Calculated properties

crystal, symmetry, case, functional, remark, result
monoclinic BrI2, #5, -, LDA, doubtful: it relaxed to a cell whose proportions differ from the given one's by over 8%; without LO-TO splitting, highest zone-center phonon 174 cm⁻¹
monoclinic Si5Sn, #12, -, GGA-PBEsol, doubtful: the gap is so narrow that the bands may be inverted, hole mass (harmonic mean over directions) 0.186 m_e
orthorhombic Ge3Ni4SiSr2, #38, -, MACE-MPA-0 (machine-learned potential), -, bulk modulus 60 GPa
trigonal Al3Ga5P8, #156, -, DSH, -, computed smallest direct gap 2.676 eV
Ba3SrAu2O4I2, Cm, -, r²SCAN, -, volume 27.8 Å³ per atom
CaMg2P2, P-3m1, -, PET-OMAD-S (machine-learned potential), -, volume 21.1 Å³ per atom
tetragonal As3Ca4Cu4Sb, #107, under 5 GPa, r²SCAN, -, lowest optical phonon at the zone centre (negative if imaginary) 71.53 cm⁻¹
rhombohedral CO3Rb, #167, under biaxial strain of -3.6% in the (11-20) plane, GGA-PBEsol, -, "energy relative to the unstrained cell 3.601 meV/atom; mean in-plane stress, positive in tension -0.839 GPa"
tetragonal GaInLi2Se4, #121, -, rMS-RPBEl, doubtful, hole mass (harmonic mean over directions) 0.524 m_e
tetragonal AgCu2Sn, #99, -, GGA-PBEsol, without LO-TO splitting, highest zone-center phonon 193 cm⁻¹
NaGeO6I, P312, -, LDA, -, lowest optical phonon at the zone centre (negative if imaginary) 145.7 cm⁻¹
triclinic AgCdKSSe, #2, -, LDA, doubtful: it includes the strain energy of another functional's geometry, formation energy -0.63 eV per atom
tetragonal KO2RbZn, #107, -, GGA-PBEsol, -, elastic constant C13 23.76 GPa; elastic constant C33 80.77 GPa; elastic constant C44 9.04 GPa; Poisson's ratio (Hill average) 0.313; longitudinal speed of sound in a polycrystal 3.735 km/s; transverse speed of sound in a polycrystal 1.948 km/s
tetragonal LiRh2Ti, #123, at the lattice parameters of TiRh2Zn, MS-PBEl, -, density of states within about 0.2 eV of the Fermi level 0.428 states/eV per atom; mean Fermi velocity 5.689 10⁵ m/s
tetragonal As2BaPt2, #139, -, GGA-PBEsol, -, bulk modulus 100 GPa
triclinic As3Cd2GePSi, #1, at the lattice parameters of Zn2SiGePAs3, HSE, -, computed smallest direct gap 1.946 eV
tetragonal Ag5SbSn, #123, -, HSE, without LO-TO splitting, highest zone-center phonon 153 cm⁻¹
tetragonal AlInS4Zn, #82, under biaxial strain of -3% in the (100) plane, HSE, -, volume 22.3 Å³ per atom
TiAs, P-6m2, -2% biaxial strain in the (0001) plane, MACE-MPA-0 (machine-learned potential), -, lowest optical phonon at the zone centre (negative if imaginary) 210.6 cm⁻¹
tetragonal MgSnTa2, #123, at the lattice parameters of MgZr2Sn, WC, -, computed band gap 0.00 eV
SnGeSeTe, P21/m, +2% uniaxial strain along [010], r²SCAN+rVV10, without LO-TO splitting, highest zone-center phonon 202 cm⁻¹
rhombohedral AgAl4, #166, -2% [11-20] uniaxial strain, PET-OMAD-S (machine-learned potential), without LO-TO splitting, highest zone-center phonon 317 cm⁻¹
cubic CdCuPd2, #225, -, r²SCAN, -, lowest optical phonon at the zone centre (negative if imaginary) 138.0 cm⁻¹
rhombohedral AuBiTe2, #166, -, GGA-PBEsol, -, density of states within about 0.2 eV of the Fermi level 0.403 states/eV per atom; mean Fermi velocity 8.822 10⁵ m/s; shear modulus (Hill average) 17.55 GPa; Young's modulus (Hill average) 48.61 GPa; elastic constant C11 89.24 GPa; elastic constant C12 58.06 GPa
rhombohedral HfPt2Te6, #148, -, rev-vdW-DF2, -, bulk modulus 30 GPa
LiFePb2O6, R3, -, r²SCAN, without LO-TO splitting, highest zone-center phonon 539 cm⁻¹
orthorhombic CsH2I, #59, -, SevenNet-l3i5+D3(BJ) (machine-learned potential), -, formation energy -0.85 eV per atom
tetragonal AlIn2Y, #123, -, GGA-PBEsol, -, volume 22.1 Å³ per atom
trigonal Cd6SSe5, #157, -, GGA-PBEsol, -, mean lattice thermal conductivity at 300 K 6.869 W/(m K); lattice thermal conductivity across the c axis at 300 K 6.636 W/(m K); lattice thermal conductivity along the c axis at 300 K 7.335 W/(m K); mean lattice thermal conductivity at 300 K with a single isotope of each element 7.022 W/(m K)
rhombohedral Al4C3, R-3m, +3% uniaxial strain along [11-20], WC, -, computed smallest direct gap 1.890 eV
orthorhombic strontium orthogermanate, #70, -, HISS, -, computed band gap 6.15 eV
rhombohedral AuLaO2, #166, under 8 GPa, r²SCAN, -, change in volume -6.427 %